DFT results

Within PW6B95-D3(BJ)//ωB97X-D3(BJ), the gas-phase formation of WH2Cl4 and AlH2Cl from WHCl5 and AlH3 via ligand exchange (remark: not checked against measurements) is found to have an enthalpy change of the reaction at 298 K of -125.3 kJ mol⁻¹.
Ag on Zn's site next to Na on Zn's site in wurtzite ZnO (P63mc) (charge 0, spin 1, about Cs symmetry, nucleus: Zn with 4 O at 1.95 to 2.02 Å, 3.25 Å from the atom with the most spin, mean of 2 alike) was studied in hybrid DFT (HSE06), where its zinc-67 nuclear quadrupole coupling constant (NQCC) equals 13.0 MHz, its EFG asymmetry (V_xx − V_yy)/V_zz equals 0.34, its atomic spin population (Voronoi partitioning) equals 0.003 electrons, its PAW-sphere s spin population of the atom equals -0.002 electrons, its spin-up minus spin-down p occupation in the atom's PAW sphere equals -0.002 electrons and its d-orbital spin population in the atom's PAW sphere equals 0.008 electrons.
Mg on Hf's site in monoclinic HfO2 (P21/c) (charge +1, 1 unpaired electron) was studied in DFT (r2SCAN) (remark: rough, as a distortion around the defect is nearly unstable), where its Mg–O stretching force constant for the 7th nearest O atom equals 0.4 eV/Å².
diamond (Fd-3m) with Si on 0.781% of the C sites (1.4×10²¹ cm⁻³) (periodic array of neutral dopants, at the undoped r2SCAN lattice, no spin-orbit coupling) was studied in HSE06 on r2SCAN geometries (remark: not checked against measurements), where its no. of free carriers per dopant (host conduction or valence band) equals 0.00, its calculated forbidden energy gap of the dopant-free host equals 5.295 eV and its calculated E_g between filled and empty bands (doped supercell, sampled k-points) equals 5.153 eV.
the elementary step Al(CH2CHCH2)(CH3)2* + * → Al(CH3)2* + CH2CHCH2* on Al-terminated Ni2Al3(10-11) was studied in rev-vdW-DF2 (remark: this method missed its lab check), where its forward barrier E_a,fwd, referenced to the adsorbed reactant equals 0.14 eV and its E_TS relative to the gas-phase reactant equals -2.09 eV.
Within PBE0-D3(BJ)/SMD//B3LYP-D4, the aqueous Si(OH)3-OSi(OH)3 + HF reaction (Si–O cleavage, SiO2 cluster model) (6 additional explicit water molecules, 1 M etchant, associative mechanism) (remark: this method missed its lab check; the change with temperature is unreliable) is found to have a log10 of the reaction rate per bond in 1/s from the Eyring equation at 80 °C with 1 M etchant of 4.5.
An ordered monolayer of the carboxylic acid C12H25NO2 (R-COOH → RCOO* + ½ H2, R = 11-aminoundecyl) on (111) face of bare nickel (packing density 4.81 molecules/nm², 1 per supercell) was studied in rev-vdW-DF2 (remark: this kind of calculation missed its lab check), where its height of the monolayer's topmost atom above that of the uncoated surface, excluding hydrogen atoms equals 15.3 Å.
Within rev-vdW-DF2, Ir(CH2CHCH2)3* + O* → Ir(CH2CHCH2)2(CH2CCH2)* + OH* on Ir(111) predosed to 5.0 O per nm² (lateral cell area: 1.61 nm²) (remark: this method missed its lab check on clean surfaces' barriers) is found to have a transition-state energy relative to the separately adsorbed reactants of 0.90 eV.
Within HSE06 on r2SCAN geometries, an O atom (bonded to 2 In and 2 Zn; 2.42 Å from the defect) at an O vacancy (charge +2; the missing O was bonded to 2 In and 2 Zn; nearest metals In at 2.2 Å, Zn at 2.2 Å, In at 2.4 Å, Zn at 2.5 Å and Zn at 3.2 Å) in amorphous InZnO_x (In/Zn = 1/5) (remark: such values missed their lab check; a learned potential made the glass; the structure isn't a minimum in HSE06) is found to have a ¹⁷O quadrupole coupling constant (C_Q) of 3.27 MHz.
a free-standing (111) slab of polar orthorhombic (Pca21) ZrO2 with 5 cation layers (P ∥ c, 1 HF(ads) per face, 46 Å² cell) was studied in r2SCAN+rVV10 (remark: not checked against measurements; it may have no barrier to the lower form; only metastable), where its polar displacement in the middle of the film as a fraction of the bulk value, along the bulk displacement direction equals 66 %, its modulus of the in-plane polar displacement u_IP (cations relative to anions, slab centre) equals 0.190 Å and its out-of-plane cation displacement relative to the anions at the slab centre (towards the positive face) equals 0.062 Å.
Within PBEsol on rescaled r2SCAN geometries, one additional Ar atom incorporated in an amorphous WN matrix (in one cell, at the highest saddle of the easiest endless path, with nearby atoms W 2.22, N 2.35, N 2.41, W 2.47, N 2.54 Å away, without zero-point energy) (remark: not checked against measurements; for H in metallic glasses such barriers are mostly above the measured ones; a learned potential made the glass) is found to have an activation energy for permeation per atom, referenced to gaseous Ar of 8.98 eV.
An ordered monolayer of the phosphonic acid C6H7O3P (R-PO(OH)2 → RPO3H* + H*, R = phenyl, H* on a surface anion) on clean MgO(100) (packing density 4.55 molecules/nm², 2 per supercell) was studied in BEEF-vdW on rev-vdW-DF2 geometries (remark: this kind of calculation missed its lab check; such changes were mostly too negative; protons moved, so the layer isn't quite the equation's product; the molecules pull a cation off the surface, and may etch it), where its work function shift ΔΦ on coating (vacuum-level step, excluding band bending) equals -0.73 eV.
Within DFT (PBEsol), a kink in the alternating A- and B-type close-packed steps on the (0001) surface of hexagonal cobalt (Co) (P6_3/mmc, #194) (non-reconstructed (-1 3 -2 18) vicinal slab, 6.1 Å kink separation, 7.7 Å terrace width, mean of step types A and B, mean for 7-coordinate cobalt atoms counting bonds up to 2.92 Å) is found to have an outward displacement from the bulk position normal to the vicinal surface of -0.12 Å, a mean bond-length relaxation (d − d_bulk)/d_bulk of -2.1 %, a centroid of the occupied d-projected DOS with respect to E_F of -2.00 eV and an on-site magnetic moment m of 1.80 μB.
A complex of B at the Si position and O at the C position in 3C-silicon carbide (3C polytype, charge +1, C3v symmetry, local vibrational mode: the only one, mostly of atoms other than the defect's B and O, 2-fold degenerate, in a phonon gap) was studied in DFT (r2SCAN), where its kinetic energy fraction of the mode localised on the largest contributor of the 3 C neighbours at 1.64 Å from the defect B equals 0.20, its kinetic energy fraction of the mode localized on the 2nd largest contributor of the 3 C neighbors at 1.64 Å from the defect B equals 0.20, its squared amplitude of the normalised mass-weighted eigenvector on a C atom 1.64 Å from the defect B, 3rd largest of 3 such values equals 0.20 and its proportion of the vibrational mode's kinetic energy localised on the boron of the defect equals 0.05.
Within hybrid DFT (HSE06), Hg at the Ti position in antiferrodistortive strontium titanate (net magnetization 1 μB (q = -1), 0 μB (q = -2)) (remark: one charge is never the lowest (negative U); the carrier changes its orbital on the way; depends on the cell's size; may include a distortion of the host itself; such barriers missed their lab check, and real ones can be far lower) is found to have an E_b,n (classical, CC diagram, q = -1 before capture) of 0.41 eV, an electron capture barrier from Marcus theory (initial charge state -1) of 0.45 eV and a Marcus-theory energy barrier to hole capture, initial charge -2 of 0.00 eV.
Within HSE06 at r2SCAN's lattice, a complex of Mg at the Hf position and N at the O position in HZO (HfZrO4) (Pc, #7) (polar orthorhombic phase, Hf and Zr in alternate (001) planes, charge +2, at a 3-fold site of O, C1 symmetry, local vibrational mode: the highest of 2) (remark: its lab check passed, but had no case like this) is found to have a harmonic wavenumber ν̃ of 1214 cm^-1.